{"compound": "interstitial hydrogen near the interfaces of SiO2 with the two polar faces of 4H-SiC (model 3)", "system": "4.7 Å into the 4H-SiC from interface 2, the C face, (000-1), of 4H-SiC against SiO2, bonded to 1 C at charge +1, bonded to 3 Si at charge -1", "method": "r2SCAN", "remark": "one site in one model; the same calculation in HSE06 missed its lab check", "U_eff (q = 0) [eV]": -1.00}
{"compound": "O vacancy near an interface of the HfO2/SiO2/Si(110) stack", "system": "0.3 Å into the amorphous SiO2 from interface 2, the first interface of SiO2 with HfO2, at a site bonded to 1 Hf + 1 Si", "method": "TASK", "remark": "one site in one model; includes a wider rearrangement of the stack; not converged with the cell's size; the same calculation in HSE06 missed its lab check", "U_eff (q = +1) [eV]": -2.04}
{"compound": "interstitial carbon near the interface between amorphous HfO2 and the underlying amorphous InGaZn4O7", "system": "1.1 Å into the amorphous InGaZn4O7 from interface 2, bonded to 3 O at charge +4, bonded to 1 In + 2 O at charge 0", "method": "r2SCAN", "remark": "one site in one model; not converged with the cell's size; an unsure charge correction; its depth differs with its charge; the same calculation in HSE06 missed its lab check", "U_eff (q = +3) [eV]": -2.12}
{"compound": "V_Si near the Al2O3/4H-SiC(0001) interface", "system": "5.9 Å into the 4H-SiC from interface 1, the Si face, (0001), of 4H-SiC against Al2O3, at a site bonded to 4 C", "method": "r2SCAN", "remark": "one site in one model; the defect moves or rebonds away from this site; the same calculation in HSE06 missed its lab check", "U_eff (q = +1) [eV]": 0.66, "U_eff (q = 0) [eV]": -0.41, "U_eff (q = -1) [eV]": 0.81}
{"compound": "interstitial H near the interface of HfO2 on In-terminated InAs(001)", "system": "1.3 Å into the InAs from interface 1, the upper cation-terminated (001) face of InAs against HfO2, bonded to 1 O at charge +1, bonded to 1 O at charge -1", "method": "TASK", "remark": "one site in one model; the H stays a proton, with its electrons on the stack's own atoms; its depth differs with its charge; the same calculation in HSE06 missed its lab check", "U_eff (q = 0) [eV]": -3.05}
{"compound": "interstitial oxygen in amorphous indium gallium zinc oxide (In:Ga:Zn = 3:1:1)", "system": "at a site where it rests at charge 0 as a peroxide ion, with O bonded to Zn at 1.99 Å, In at 2.18 Å, and O bonded to In at 2.15 Å, In at 2.24 Å, In at 2.64 Å", "method": "DD-PBE0", "remark": "a learned potential made the glass; not checked against measurements, and a related check on crystals missed; a single hole may be bound too weakly; one site in one model; includes a lasting rearrangement of the glass", "effective U of the defect [eV]": -1.09}
{"compound": "Nb on Hf's site near the interface of monoclinic HfO2(001) on amorphous SiO2", "system": "1.0 Å into the monoclinic HfO2 from interface 2, at a site bonded to 7 O", "method": "r2SCAN", "remark": "one site in one model; the same calculation in HSE06 missed its lab check", "U_eff (q = 0) [eV]": 0.85}
{"compound": "oxygen vacancy near the interface between amorphous Al2O3 and ZnO(11-20)", "system": "2.3 Å into the ZnO from interface 1, at a site bonded to 4 Zn", "method": "r2SCAN", "remark": "one site in one model; the same calculation in HSE06 missed its lab check", "U_eff (q = +1) [eV]": -0.50}